Calculated properties

Compound, Space group, Case, lab value, Functional, Remark, Result
In3Ni2Mn, P4/mmm, pressure: 3 GPa, -, PBEsol, -, volume 15.1 Å³/atom
Cu2Ag3Co, C2/m, parallel spin configuration, -, PBEsol, -, magnetic moment 0.25 μB/atom
ScB4N5, I-4, -, -, SevenNet-l3i5 (machine-learned potential), -, elastic modulus C44 140.3 GPa; polycrystalline Poisson's ratio ν (Hill average) 0.285; longitudinal wave speed cL in a polycrystal 10.84 km s⁻¹; polycrystalline transverse sound velocity 5.944 km s⁻¹; Debye temperature derived from elastic moduli 1029 K
Bi2Ba, Fd-3m, -, -, MACE-MPA-0 (machine-learned potential), without LO-TO splitting, maximum zone-center phonon frequency (no LO-TO splitting) 98 1/cm
Sn7HfB4N4, Cm, -, -, PBEsol, -, enthalpy of formation 0.17 eV atom⁻¹
chalcopyrite SnCdAs2, -, "+3% equibiaxial strain in (001), other strain components zero", "unstrained SnCdAs2 (chalcopyrite, I-42d): band gap = 0.26 eV (0 K)", HSE06, -, computed band gap Eg 0.00 eV
TlCsSe, P4/nmm, -, -, M08-HX, -, computed lowest direct bandgap 3.497 eV; optical transition energy (median) 6.390 eV
Cs2YScS4, P-3m1, -, -, PBEsol, -, arithmetic mean of the Voigt and Reuss shear moduli 28.44 GPa; Young's modulus E in the Hill approximation 71.25 GPa; elastic modulus C11 82.90 GPa; elastic modulus C12 29.20 GPa; elastic modulus C13 27.34 GPa
Cd4BeMgSe6, P3m1, -, -, PBEsol, -, computed band gap Eg 0.82 eV
Ti4N5, I4/m, +5.4% shear strain between [110] and [001], -, r²SCAN, -, density of states N(E) averaged over approximately EF ± 0.2 eV 0.232 states/eV per atom; ΔE vs. the undeformed cell 15.85 meV per atom; shear stress σs 9.178 GPa
MnAgNaH6, F-43m, -, -, TASK, -, highest spin moment of any atom 3.255 Bohr magnetons
Ni2YGe2, P4/nmm, -, -, r2SCAN+rVV10, -, enthalpy of formation -0.74 eV atom⁻¹
Al6N5P, R3, -, -, PBEsol, -, enthalpy of formation -1.20 eV atom⁻¹
LaCdIn5, P4/mmm, -, -, optB88-vdW, -, volume 28.4 Å³/atom
ZnPt2Ge2, P-3m1, -, -, r²SCAN, -, a-axis length 4.329 Å; c 5.172 Å; calculated density 11.88 g/cm³; mean nearest-neighbour (NN) spacing 2.549 Å; d_min(Pt–first shell) 2.516 Å; maximum first-shell Pt–neighbour separation r_max 2.678 Å
NiPdTi2Si4, Pm, under uniaxial strain of -2.4% in the [010] direction, -, BEEF-vdW, -, computed band gap Eg 0.00 eV
RuW, P4/nmm, -, -, LDA+SOC, -, density of states N(E) averaged over approximately EF ± 0.2 eV 1.159 states/eV per atom; ⟨vF⟩ 3.853 10⁵ m/s
Al3Ru4Nb, I4/mmm, -, -, PBEsol, -, density of states N(E) averaged over approximately EF ± 0.4 eV 0.540 states/eV per atom; arithmetic mean of the Voigt and Reuss shear moduli 112.9 GPa; Young's modulus E in the Hill approximation 291.5 GPa; maximum zone-centre phonon frequency ω_max of the modelled cell 353.6 1/cm; E − E(P4/mmm ordering) 17.58 meV per atom; polycrystalline Poisson's ratio ν (Hill average) 0.291
Ni5PtMn4, C2/m, -, -, BEEF-vdW, -, magnetic moment 1.75 μB/atom
Mn8CrVTa6, I4/mmm, -, -, PET-OMat-S (machine-learned potential), -, arithmetic mean of the Voigt and Reuss shear moduli 100.9 GPa; Young's modulus E in the Hill approximation 260.0 GPa; elastic modulus C11 330.9 GPa; elastic modulus C12 169.2 GPa; elastic modulus C13 111.5 GPa; elastic modulus C33 393.9 GPa
Al2FeSn4O, P-3m1, -, -, HSE06, -, magnetic moment 0.30 μB/atom
K2TeCl4I2, I4/mmm, -, -, r²SCAN, -, direction-averaged hole mass mh (harmonic mean) 0.940 m₀
AuNiPd6, P4/mmm, NSP calculation, -, r²SCAN, -, density of states N(E) averaged over approximately EF ± 0.4 eV 1.710 states/eV per atom
PtLa, P6_3/mmc, -, "PtLa (Cmcm): formation enthalpy = -199 kJ/mol, or -1.03 eV/atom (298 K, high temperature calorimetry)", r2SCAN+rVV10, -, enthalpy of formation -1.18 eV atom⁻¹